Relaxed structures from a DFT study of Mo(NH2)(PF3)4 adsorbed on Mo/N-terminated β-Mo2N(001)

They can include metastable forms and reference structures, such as a clean host or a free molecule. Learned potentials proposed many of the starting structures, and made any amorphous part.

A slab (F12H2Mo109N55P4), relaxed in rev-vdW-DF2 with the first 108 atoms held:
182
Lattice="12.7318 0 0 0 12.7318 0 0 0 30" pbc="T T F"
Mo 2.132 0 6
Mo 6.376 0 6
Mo 10.62 0 6
Mo 2.132 4.244 6
Mo 6.376 4.244 6
Mo 10.62 4.244 6
Mo 2.132 8.488 6
Mo 6.376 8.488 6
Mo 10.62 8.488 6
N 0.01 0 6.094
N 4.254 0 6.094
N 8.498 0 6.094
N 0.01 4.244 6.094
N 4.254 4.244 6.094
N 8.498 4.244 6.094
N 0.01 8.488 6.094
N 4.254 8.488 6.094
N 8.498 8.488 6.094
Mo 0.01 2.122 6.189
Mo 4.254 2.122 6.189
Mo 8.498 2.122 6.189
Mo 0.01 6.366 6.189
Mo 4.254 6.366 6.189
Mo 8.498 6.366 6.189
Mo 0.01 10.61 6.189
Mo 4.254 10.61 6.189
Mo 8.498 10.61 6.189
Mo 2.132 2.122 7.997
Mo 6.376 2.122 7.997
Mo 10.62 2.122 7.997
Mo 2.132 6.366 7.997
Mo 6.376 6.366 7.997
Mo 10.62 6.366 7.997
Mo 2.132 10.61 7.997
Mo 6.376 10.61 7.997
Mo 10.62 10.61 7.997
N 2.132 0 8.091
N 6.376 0 8.091
N 10.62 0 8.091
N 2.132 4.244 8.091
N 6.376 4.244 8.091
N 10.62 4.244 8.091
N 2.132 8.488 8.091
N 6.376 8.488 8.091
N 10.62 8.488 8.091
Mo 0.01 0 8.185
Mo 4.254 0 8.185
Mo 8.498 0 8.185
Mo 0.01 4.244 8.185
Mo 4.254 4.244 8.185
Mo 8.498 4.244 8.185
Mo 0.01 8.488 8.185
Mo 4.254 8.488 8.185
Mo 8.498 8.488 8.185
Mo 0.01 2.122 9.993
Mo 4.254 2.122 9.993
Mo 8.498 2.122 9.993
Mo 0.01 6.366 9.993
Mo 4.254 6.366 9.993
Mo 8.498 6.366 9.993
Mo 0.01 10.61 9.993
Mo 4.254 10.61 9.993
Mo 8.498 10.61 9.993
N 2.132 2.122 10.088
N 6.376 2.122 10.088
N 10.62 2.122 10.088
N 2.132 6.366 10.088
N 6.376 6.366 10.088
N 10.62 6.366 10.088
N 2.132 10.61 10.088
N 6.376 10.61 10.088
N 10.62 10.61 10.088
Mo 2.132 0 10.182
Mo 6.376 0 10.182
Mo 10.62 0 10.182
Mo 2.132 4.244 10.182
Mo 6.376 4.244 10.182
Mo 10.62 4.244 10.182
Mo 2.132 8.488 10.182
Mo 6.376 8.488 10.182
Mo 10.62 8.488 10.182
Mo 0.01 0 11.99
Mo 4.254 0 11.99
Mo 8.498 0 11.99
Mo 0.01 4.244 11.99
Mo 4.254 4.244 11.99
Mo 8.498 4.244 11.99
Mo 0.01 8.488 11.99
Mo 4.254 8.488 11.99
Mo 8.498 8.488 11.99
N 0.01 2.122 12.084
N 4.254 2.122 12.084
N 8.498 2.122 12.084
N 0.01 6.366 12.084
N 4.254 6.366 12.084
N 8.498 6.366 12.084
N 0.01 10.61 12.084
N 4.254 10.61 12.084
N 8.498 10.61 12.084
Mo 2.132 2.122 12.178
Mo 6.376 2.122 12.178
Mo 10.62 2.122 12.178
Mo 2.132 6.366 12.178
Mo 6.376 6.366 12.178
Mo 10.62 6.366 12.178
Mo 2.132 10.61 12.178
Mo 6.376 10.61 12.178
Mo 10.62 10.61 12.178
N 4.262 4.244 14.044
N 8.499 4.23 14.035
N 0.016 8.489 14.027
Mo 6.382 8.504 14.005
N 4.252 0.015 14.055
Mo 6.376 0.028 14.148
Mo 6.381 4.199 14.111
N 0.011 4.258 14.056
Mo 2.144 4.264 14.137
Mo 10.609 4.26 14.145
Mo 2.162 8.489 14.145
N 4.263 8.507 14.053
N 8.487 8.473 14.057
Mo 10.608 8.49 14.073
N 0.009 12.726 14.056
Mo 2.13 12.726 14.146
N 8.492 12.722 14.055
Mo 10.616 12.717 14.132
Mo 0.001 2.129 14.25
Mo 4.261 6.365 14.221
Mo 4.285 2.143 14.271
Mo 8.462 2.129 14.278
Mo 0.007 6.37 14.266
Mo 8.559 6.383 14.262
Mo 0.016 10.617 14.265
Mo 4.241 10.606 14.267
Mo 8.483 10.596 14.271
Mo 6.378 6.356 15.929
Mo 10.635 6.364 15.941
Mo 4.247 0.024 16.042
Mo 8.496 0.016 16.042
Mo 0.029 0.089 16.049
Mo 2.128 2.119 15.951
Mo 6.368 2.123 15.987
Mo 10.618 2.118 15.95
Mo 0.005 4.165 16.047
Mo 2.026 6.346 16.024
Mo 0.046 8.523 16.013
Mo 2.145 10.642 15.961
Mo 6.317 10.593 15.999
Mo 10.677 10.625 16.026
Mo 4.223 4.306 16.065
Mo 8.524 4.29 16.06
N 6.393 8.445 16.09
N 6.376 4.215 16.239
Mo 4.165 8.276 16.161
N 10.716 8.453 16.178
Mo 8.592 8.58 16.217
N 2.135 0.016 16.327
N 6.374 0.01 16.302
N 10.621 0.031 16.271
N 2.12 4.207 16.269
N 10.636 4.242 16.301
N 2.095 8.56 16.288
F 1.388 6.327 17.87
F 11.106 10.596 17.926
N 6.095 10.282 18.129
F 8.522 4.992 18.219
F 4.182 5.325 18.208
P 4.362 7.03 18.154
Mo 6.519 8.075 18.256
H 5.145 10.507 18.444
P 8.75 8.924 18.53
H 6.735 10.86 18.684
P 7.354 6.017 18.928
F 8.807 10.332 19.312
F 6.451 4.79 19.356
F 3.423 7.178 19.446
F 9.852 8.202 19.429
F 8.225 6.042 20.262
P 6.109 8.381 20.555
F 5.066 9.509 20.934
F 5.532 7.222 21.447
F 7.265 8.84 21.522

A slab (F12H2Mo109N55P4), relaxed in rev-vdW-DF2 with the first 108 atoms held:
182
Lattice="12.7318 0 0 0 12.7318 0 0 0 30" pbc="T T F"
Mo 2.132 0 6
Mo 6.376 0 6
Mo 10.62 0 6
Mo 2.132 4.244 6
Mo 6.376 4.244 6
Mo 10.62 4.244 6
Mo 2.132 8.488 6
Mo 6.376 8.488 6
Mo 10.62 8.488 6
N 0.01 0 6.094
N 4.254 0 6.094
N 8.498 0 6.094
N 0.01 4.244 6.094
N 4.254 4.244 6.094
N 8.498 4.244 6.094
N 0.01 8.488 6.094
N 4.254 8.488 6.094
N 8.498 8.488 6.094
Mo 0.01 2.122 6.189
Mo 4.254 2.122 6.189
Mo 8.498 2.122 6.189
Mo 0.01 6.366 6.189
Mo 4.254 6.366 6.189
Mo 8.498 6.366 6.189
Mo 0.01 10.61 6.189
Mo 4.254 10.61 6.189
Mo 8.498 10.61 6.189
Mo 2.132 2.122 7.997
Mo 6.376 2.122 7.997
Mo 10.62 2.122 7.997
Mo 2.132 6.366 7.997
Mo 6.376 6.366 7.997
Mo 10.62 6.366 7.997
Mo 2.132 10.61 7.997
Mo 6.376 10.61 7.997
Mo 10.62 10.61 7.997
N 2.132 0 8.091
N 6.376 0 8.091
N 10.62 0 8.091
N 2.132 4.244 8.091
N 6.376 4.244 8.091
N 10.62 4.244 8.091
N 2.132 8.488 8.091
N 6.376 8.488 8.091
N 10.62 8.488 8.091
Mo 0.01 0 8.185
Mo 4.254 0 8.185
Mo 8.498 0 8.185
Mo 0.01 4.244 8.185
Mo 4.254 4.244 8.185
Mo 8.498 4.244 8.185
Mo 0.01 8.488 8.185
Mo 4.254 8.488 8.185
Mo 8.498 8.488 8.185
Mo 0.01 2.122 9.993
Mo 4.254 2.122 9.993
Mo 8.498 2.122 9.993
Mo 0.01 6.366 9.993
Mo 4.254 6.366 9.993
Mo 8.498 6.366 9.993
Mo 0.01 10.61 9.993
Mo 4.254 10.61 9.993
Mo 8.498 10.61 9.993
N 2.132 2.122 10.088
N 6.376 2.122 10.088
N 10.62 2.122 10.088
N 2.132 6.366 10.088
N 6.376 6.366 10.088
N 10.62 6.366 10.088
N 2.132 10.61 10.088
N 6.376 10.61 10.088
N 10.62 10.61 10.088
Mo 2.132 0 10.182
Mo 6.376 0 10.182
Mo 10.62 0 10.182
Mo 2.132 4.244 10.182
Mo 6.376 4.244 10.182
Mo 10.62 4.244 10.182
Mo 2.132 8.488 10.182
Mo 6.376 8.488 10.182
Mo 10.62 8.488 10.182
Mo 0.01 0 11.99
Mo 4.254 0 11.99
Mo 8.498 0 11.99
Mo 0.01 4.244 11.99
Mo 4.254 4.244 11.99
Mo 8.498 4.244 11.99
Mo 0.01 8.488 11.99
Mo 4.254 8.488 11.99
Mo 8.498 8.488 11.99
N 0.01 2.122 12.084
N 4.254 2.122 12.084
N 8.498 2.122 12.084
N 0.01 6.366 12.084
N 4.254 6.366 12.084
N 8.498 6.366 12.084
N 0.01 10.61 12.084
N 4.254 10.61 12.084
N 8.498 10.61 12.084
Mo 2.132 2.122 12.178
Mo 6.376 2.122 12.178
Mo 10.62 2.122 12.178
Mo 2.132 6.366 12.178
Mo 6.376 6.366 12.178
Mo 10.62 6.366 12.178
Mo 2.132 10.61 12.178
Mo 6.376 10.61 12.178
Mo 10.62 10.61 12.178
N 4.266 0.002 14.032
N 4.246 4.244 14.032
N 8.501 4.245 14.048
N 8.499 8.501 14.032
N 8.498 12.726 14.027
N 0.008 0.001 14.067
Mo 6.387 0.013 14.077
N 0.009 4.238 14.071
Mo 6.383 4.279 14.056
N 0.014 8.486 14.06
N 4.254 8.485 14.051
Mo 6.391 8.463 14.078
Mo 10.602 8.505 14.132
Mo 2.151 0.014 14.151
Mo 2.147 4.227 14.174
Mo 10.609 4.231 14.162
Mo 2.14 8.487 14.161
Mo 4.21 10.621 14.24
Mo 10.578 12.73 14.177
Mo 0.007 2.12 14.263
Mo 4.215 2.119 14.265
Mo 8.518 2.103 14.277
Mo 0.016 6.36 14.257
Mo 4.279 6.359 14.267
Mo 8.489 6.39 14.273
Mo 8.552 10.61 14.288
Mo 12.726 10.606 14.261
Mo 6.343 2.152 15.94
Mo 6.361 6.378 15.936
Mo 10.662 6.361 15.943
Mo 2.143 2.115 15.997
Mo 10.651 2.135 15.961
Mo 8.528 4.233 16.043
Mo 2.122 6.357 15.965
Mo 4.215 8.507 16.043
Mo 2.1 10.597 15.955
Mo 6.309 10.572 15.965
Mo 10.659 10.601 15.97
Mo 8.543 0.011 16.147
Mo 4.267 4.235 16.064
Mo 0.003 4.266 16.065
Mo 0.036 8.459 16.054
Mo 4.169 12.696 16.077
Mo 12.709 12.727 16.053
N 6.33 0.072 16.175
N 6.398 4.287 16.154
N 6.375 8.454 16.181
Mo 8.543 8.464 16.153
N 2.135 4.246 16.317
N 10.632 4.247 16.347
N 2.131 8.479 16.338
N 10.663 8.486 16.271
N 2.06 12.702 16.285
N 10.63 0.003 16.354
F 8.523 8.293 18.055
N 8.163 0.16 18.275
F 2.607 1.872 18.282
F 4.762 3.858 18.266
P 5.836 10.729 18.286
Mo 5.916 0.451 18.374
H 8.666 0.946 18.702
F 7.275 3.726 18.719
P 5.981 2.736 18.759
F 4.508 9.939 18.795
H 8.47 12.057 18.788
P 3.699 0.731 18.918
F 2.626 12.292 19.067
F 6.807 10.012 19.353
F 5.651 3.18 20.258
F 3.407 1.325 20.377
P 6.158 0.023 20.687
F 7.59 12.264 21.142
F 5.301 11.593 21.313
F 5.933 1.074 21.83

A slab (F12H2Mo109N55P4), relaxed in rev-vdW-DF2 with the first 108 atoms held:
182
Lattice="12.7318 0 0 0 12.7318 0 0 0 30" pbc="T T F"
Mo 2.132 0 6
Mo 6.376 0 6
Mo 10.62 0 6
Mo 2.132 4.244 6
Mo 6.376 4.244 6
Mo 10.62 4.244 6
Mo 2.132 8.488 6
Mo 6.376 8.488 6
Mo 10.62 8.488 6
N 0.01 0 6.094
N 4.254 0 6.094
N 8.498 0 6.094
N 0.01 4.244 6.094
N 4.254 4.244 6.094
N 8.498 4.244 6.094
N 0.01 8.488 6.094
N 4.254 8.488 6.094
N 8.498 8.488 6.094
Mo 0.01 2.122 6.189
Mo 4.254 2.122 6.189
Mo 8.498 2.122 6.189
Mo 0.01 6.366 6.189
Mo 4.254 6.366 6.189
Mo 8.498 6.366 6.189
Mo 0.01 10.61 6.189
Mo 4.254 10.61 6.189
Mo 8.498 10.61 6.189
Mo 2.132 2.122 7.997
Mo 6.376 2.122 7.997
Mo 10.62 2.122 7.997
Mo 2.132 6.366 7.997
Mo 6.376 6.366 7.997
Mo 10.62 6.366 7.997
Mo 2.132 10.61 7.997
Mo 6.376 10.61 7.997
Mo 10.62 10.61 7.997
N 2.132 0 8.091
N 6.376 0 8.091
N 10.62 0 8.091
N 2.132 4.244 8.091
N 6.376 4.244 8.091
N 10.62 4.244 8.091
N 2.132 8.488 8.091
N 6.376 8.488 8.091
N 10.62 8.488 8.091
Mo 0.01 0 8.185
Mo 4.254 0 8.185
Mo 8.498 0 8.185
Mo 0.01 4.244 8.185
Mo 4.254 4.244 8.185
Mo 8.498 4.244 8.185
Mo 0.01 8.488 8.185
Mo 4.254 8.488 8.185
Mo 8.498 8.488 8.185
Mo 0.01 2.122 9.993
Mo 4.254 2.122 9.993
Mo 8.498 2.122 9.993
Mo 0.01 6.366 9.993
Mo 4.254 6.366 9.993
Mo 8.498 6.366 9.993
Mo 0.01 10.61 9.993
Mo 4.254 10.61 9.993
Mo 8.498 10.61 9.993
N 2.132 2.122 10.088
N 6.376 2.122 10.088
N 10.62 2.122 10.088
N 2.132 6.366 10.088
N 6.376 6.366 10.088
N 10.62 6.366 10.088
N 2.132 10.61 10.088
N 6.376 10.61 10.088
N 10.62 10.61 10.088
Mo 2.132 0 10.182
Mo 6.376 0 10.182
Mo 10.62 0 10.182
Mo 2.132 4.244 10.182
Mo 6.376 4.244 10.182
Mo 10.62 4.244 10.182
Mo 2.132 8.488 10.182
Mo 6.376 8.488 10.182
Mo 10.62 8.488 10.182
Mo 0.01 0 11.99
Mo 4.254 0 11.99
Mo 8.498 0 11.99
Mo 0.01 4.244 11.99
Mo 4.254 4.244 11.99
Mo 8.498 4.244 11.99
Mo 0.01 8.488 11.99
Mo 4.254 8.488 11.99
Mo 8.498 8.488 11.99
N 0.01 2.122 12.084
N 4.254 2.122 12.084
N 8.498 2.122 12.084
N 0.01 6.366 12.084
N 4.254 6.366 12.084
N 8.498 6.366 12.084
N 0.01 10.61 12.084
N 4.254 10.61 12.084
N 8.498 10.61 12.084
Mo 2.132 2.122 12.178
Mo 6.376 2.122 12.178
Mo 10.62 2.122 12.178
Mo 2.132 6.366 12.178
Mo 6.376 6.366 12.178
Mo 10.62 6.366 12.178
Mo 2.132 10.61 12.178
Mo 6.376 10.61 12.178
Mo 10.62 10.61 12.178
N 4.254 0.021 14.005
N 4.254 8.496 14.012
N 0.019 12.719 14.029
N 8.489 12.719 14.029
Mo 2.142 0.016 14.101
Mo 6.367 0.016 14.101
N 0.01 4.236 14.062
N 4.254 4.247 14.056
N 8.498 4.236 14.062
N 0.018 8.489 14.062
Mo 2.16 8.475 14.132
Mo 6.348 8.475 14.132
N 8.49 8.489 14.062
Mo 10.62 12.705 14.087
Mo 2.128 4.231 14.156
Mo 6.38 4.231 14.156
Mo 10.62 4.253 14.153
Mo 10.62 8.492 14.166
Mo 4.254 10.598 14.231
Mo 0.043 2.107 14.27
Mo 4.254 2.113 14.273
Mo 8.465 2.106 14.27
Mo 0.025 6.369 14.258
Mo 4.254 6.375 14.261
Mo 8.482 6.369 14.259
Mo 8.576 10.631 14.254
Mo 12.663 10.631 14.254
Mo 10.62 2.144 15.91
Mo 2.164 2.129 15.961
Mo 6.343 2.129 15.961
Mo 4.254 4.274 16.041
Mo 2.117 6.348 15.955
Mo 6.391 6.348 15.955
Mo 10.62 6.349 15.963
Mo 10.62 10.623 15.962
Mo 0.001 0.071 16.138
Mo 8.507 0.071 16.138
Mo 0.022 4.274 16.052
Mo 8.485 4.273 16.052
Mo 8.533 8.491 16.056
Mo 12.706 8.491 16.056
Mo 4.254 8.563 16.126
Mo 2.09 10.61 16.078
Mo 6.417 10.61 16.079
Mo 4.253 12.541 16.067
N 2.139 0.049 16.191
N 6.369 0.048 16.19
N 10.62 0 16.192
N 2.112 8.419 16.227
N 6.395 8.419 16.228
N 2.139 4.239 16.339
N 6.369 4.238 16.338
N 10.62 4.239 16.323
N 10.62 8.484 16.346
F 8.549 0.489 18
F 12.69 0.492 17.999
N 4.252 8.451 18.23
Mo 4.253 10.676 18.323
P 1.915 10.45 18.469
P 6.59 10.447 18.471
F 3.051 1.253 18.704
F 5.466 1.251 18.693
H 3.428 8.015 18.652
H 5.074 8.014 18.655
P 4.259 0.197 18.944
F 1.349 9.009 18.998
F 7.154 9.005 18.999
F 1.01 11.306 19.449
F 7.496 11.302 19.452
F 4.268 0.47 20.527
P 4.243 10.288 20.652
F 4.225 8.769 21.102
F 3.059 10.788 21.558
F 5.431 10.763 21.565

A slab (F12H2Mo109N55P4), relaxed in rev-vdW-DF2 with the first 108 atoms held:
182
Lattice="12.7318 0 0 0 12.7318 0 0 0 30" pbc="T T F"
Mo 2.132 0 6
Mo 6.376 0 6
Mo 10.62 0 6
Mo 2.132 4.244 6
Mo 6.376 4.244 6
Mo 10.62 4.244 6
Mo 2.132 8.488 6
Mo 6.376 8.488 6
Mo 10.62 8.488 6
N 0.01 0 6.094
N 4.254 0 6.094
N 8.498 0 6.094
N 0.01 4.244 6.094
N 4.254 4.244 6.094
N 8.498 4.244 6.094
N 0.01 8.488 6.094
N 4.254 8.488 6.094
N 8.498 8.488 6.094
Mo 0.01 2.122 6.189
Mo 4.254 2.122 6.189
Mo 8.498 2.122 6.189
Mo 0.01 6.366 6.189
Mo 4.254 6.366 6.189
Mo 8.498 6.366 6.189
Mo 0.01 10.61 6.189
Mo 4.254 10.61 6.189
Mo 8.498 10.61 6.189
Mo 2.132 2.122 7.997
Mo 6.376 2.122 7.997
Mo 10.62 2.122 7.997
Mo 2.132 6.366 7.997
Mo 6.376 6.366 7.997
Mo 10.62 6.366 7.997
Mo 2.132 10.61 7.997
Mo 6.376 10.61 7.997
Mo 10.62 10.61 7.997
N 2.132 0 8.091
N 6.376 0 8.091
N 10.62 0 8.091
N 2.132 4.244 8.091
N 6.376 4.244 8.091
N 10.62 4.244 8.091
N 2.132 8.488 8.091
N 6.376 8.488 8.091
N 10.62 8.488 8.091
Mo 0.01 0 8.185
Mo 4.254 0 8.185
Mo 8.498 0 8.185
Mo 0.01 4.244 8.185
Mo 4.254 4.244 8.185
Mo 8.498 4.244 8.185
Mo 0.01 8.488 8.185
Mo 4.254 8.488 8.185
Mo 8.498 8.488 8.185
Mo 0.01 2.122 9.993
Mo 4.254 2.122 9.993
Mo 8.498 2.122 9.993
Mo 0.01 6.366 9.993
Mo 4.254 6.366 9.993
Mo 8.498 6.366 9.993
Mo 0.01 10.61 9.993
Mo 4.254 10.61 9.993
Mo 8.498 10.61 9.993
N 2.132 2.122 10.088
N 6.376 2.122 10.088
N 10.62 2.122 10.088
N 2.132 6.366 10.088
N 6.376 6.366 10.088
N 10.62 6.366 10.088
N 2.132 10.61 10.088
N 6.376 10.61 10.088
N 10.62 10.61 10.088
Mo 2.132 0 10.182
Mo 6.376 0 10.182
Mo 10.62 0 10.182
Mo 2.132 4.244 10.182
Mo 6.376 4.244 10.182
Mo 10.62 4.244 10.182
Mo 2.132 8.488 10.182
Mo 6.376 8.488 10.182
Mo 10.62 8.488 10.182
Mo 0.01 0 11.99
Mo 4.254 0 11.99
Mo 8.498 0 11.99
Mo 0.01 4.244 11.99
Mo 4.254 4.244 11.99
Mo 8.498 4.244 11.99
Mo 0.01 8.488 11.99
Mo 4.254 8.488 11.99
Mo 8.498 8.488 11.99
N 0.01 2.122 12.084
N 4.254 2.122 12.084
N 8.498 2.122 12.084
N 0.01 6.366 12.084
N 4.254 6.366 12.084
N 8.498 6.366 12.084
N 0.01 10.61 12.084
N 4.254 10.61 12.084
N 8.498 10.61 12.084
Mo 2.132 2.122 12.178
Mo 6.376 2.122 12.178
Mo 10.62 2.122 12.178
Mo 2.132 6.366 12.178
Mo 6.376 6.366 12.178
Mo 10.62 6.366 12.178
Mo 2.132 10.61 12.178
Mo 6.376 10.61 12.178
Mo 10.62 10.61 12.178
N 4.258 0.002 14.041
N 8.495 0 14.023
N 0.015 8.476 14.039
N 8.497 8.496 14.044
Mo 10.633 0.019 14.066
N 0.011 4.24 14.06
N 4.251 4.248 14.059
Mo 6.374 4.242 14.138
N 8.497 4.245 14.055
Mo 10.619 4.25 14.149
Mo 10.627 8.45 14.092
N 4.254 8.494 14.067
N 0.001 12.724 14.071
Mo 2.128 12.727 14.053
Mo 2.13 4.241 14.158
Mo 2.115 8.485 14.161
Mo 6.375 8.506 14.163
Mo 6.389 12.714 14.154
Mo 0.011 2.116 14.264
Mo 4.266 2.134 14.254
Mo 8.502 2.123 14.264
Mo 0 6.375 14.28
Mo 4.229 6.374 14.26
Mo 8.514 6.372 14.255
Mo 0.021 10.621 14.273
Mo 4.242 10.611 14.26
Mo 8.464 10.615 14.255
Mo 6.373 2.145 15.95
Mo 10.606 10.592 15.935
Mo 4.302 0.017 16.027
Mo 2.13 2.107 15.968
Mo 10.564 2.133 16.029
Mo 0.008 4.262 16.048
Mo 8.472 4.291 16.046
Mo 2.138 6.362 15.974
Mo 6.363 6.365 15.957
Mo 10.61 6.354 15.973
Mo 8.478 8.445 16.036
Mo 2.157 10.608 15.953
Mo 6.414 10.603 15.984
Mo 8.439 0.013 16.053
Mo 4.255 4.284 16.053
Mo 4.244 8.481 16.062
Mo 12.728 8.553 16.07
N 2.199 12.69 16.143
Mo 0.026 0.122 16.228
N 10.598 8.453 16.212
N 10.571 12.684 16.166
N 6.357 0.021 16.314
N 2.13 4.243 16.311
N 6.369 4.249 16.319
N 10.609 4.258 16.305
N 2.12 8.477 16.317
N 6.361 8.479 16.319
N 10.183 1.841 18.138
F 2.052 1.809 18.168
F 12.417 9.25 18.248
F 7.205 10.718 18.195
P 0.569 0.823 18.342
Mo 10.441 12.357 18.279
H 9.234 2.132 18.389
H 10.815 2.375 18.74
P 11.093 10.21 18.818
P 8.326 11.789 18.928
F 10.101 8.96 18.961
F 7.204 0.145 19.291
F 0.042 1.976 19.328
F 1.31 12.662 19.425
F 11.702 10.024 20.294
F 8.138 10.946 20.268
P 10.748 0.084 20.603
F 10.287 1.536 21.037
F 12.151 0.088 21.323
F 10.002 12.005 21.724
